Simulation summary

| Compound | Space group | System | Method | κL along a in a single 100 nm grain [W/mK] | κL along b in a single 100 nm grain [W/mK] | Lattice thermal conductivity κL of an individual 100 nm crystallite along the c axis [W/mK] |
|---|---|---|---|---|---|---|
| Mn1 Sn4 Te5 | I4 | temperature: 300 K | r²SCAN+rVV10 | 0.95 | 0.95 | 1.2 |